{"compound": "InTaO3", "space_group": "C2/m", "system": "(010) surface, 8.3 Å film", "method": "DFT (PBEsol)", "ionization potential (IP) [eV]": 4.63}
{"compound": "AlGaSTeSe", "space_group": "P1", "method": "DFT (r2SCAN)", "vt (polycrystal) [km/s]": 2.223, "Debye temperature ΘD from the average sound velocity [K]": 245.0}
{"compound": "InAg₂", "space_group": "Pnma", "method": "DFT (r2SCAN)", "average volume per atom [Å^3/atom]": 18.9}
{"compound": "Al₃Cu₂RhHf₃", "space_group": "P31m", "system": "substitutional silver on the rhodium site (Ag(Rh)), substituted fraction x = 1/6", "method": "hybrid DFT (HSE06)", "substitution energy E_sub [eV]": 2.44}
{"compound": "Cu₂Ni₂Co", "space_group": "P-3m1", "system": "(10-10)-oriented surface, 8.6 Å slab", "method": "DFT (PBEsol)", "average DOS within approximately ±0.2 eV of the Fermi level [states/eV per atom]": 0.951, "spin polarization near EF [%]": -63.81, "highest spin moment of any atom [μ_B]": 1.845}
{"compound": "SnRa₂", "space_group": "Fm-3m", "system": "(1 1 1)-oriented surface, 4.9 Å slab", "method": "HSEsol", "CBM depth below vacuum [eV]": 2.16}
{"compound": "ordered Ba₀.₅Ca₀.₅As", "space_group": "P-6m2", "system": "(11-20)-oriented surface, 7.1 Å slab", "method": "HISS+SOC", "remark": "doubtful: the cells may differ in a second way, such as a distortion that only some of them made, so their differences needn't come from the stated change", "ionization potential (IP) [eV]": 2.95}
{"compound": "PbTi₂Ba₃O₉", "space_group": "P-3m1", "system": "neutral vacancy on the oxygen sublattice (V(O)) (next to 2 Ti), 30-site supercell", "method": "hybrid DFT (HSE06)", "theoretical largest gap near EF [eV]": 3.208, "theoretical HOMO-LUMO gap [eV]": 3.208}
{"compound": "w-boron nitride", "system": "substitutional copper on the boron site, 1 in 24", "method": "LDA+U", "total magnetization of the cell [μ_B]": 2, "highest spin moment of any atom [μ_B]": 0.648}
{"compound": "BaCuSi", "space_group": "P-6m2", "system": "(11-20) surface, 8.2 Å film", "method": "DFT (r2SCAN)", "surface formation energy [J/m^2]": 0.79}
{"compound": "Pb₇Se₂Te₅", "space_group": "P-1", "system": "substitutional antimony on the lead site (Sb(Pb)) (site 1 of 4), substituted fraction x = 1/14", "method": "DFT (PBEsol)", "substitution energy E_sub [eV]": 1.16}
{"compound": "AlRu₂Si", "space_group": "P4/mmm", "method": "DFT (PBEsol)", "average DOS within approximately ±0.4 eV of the Fermi level [states/eV per atom]": 0.450}